Simulation summary

According to HSE06 ΔSCF on r2SCAN geometries, Sb on Ge's site next to Sn on Ge's site in diamond-cubic Ge (Fd-3m) (at the measured lattice, charge +1, atom: Ge with 3 Ge at 2.44 to 2.45 Å and 1 Sb at 2.61 Å, 2.6 Å from the defect) (remark: such values missed their lab check; one k-point can split like atoms by about 0.3 eV) has a core-level Ge 2p binding-energy shift (relative to the perfect crystal) of 0.44 eV.